Task: estimate the r2SCAN meta-GGA result for a 2D sheet of ordered WSe0.25S1.75 (space group No. 160) (2-layer stack).
Answer: calculated E_gap 1.5 eV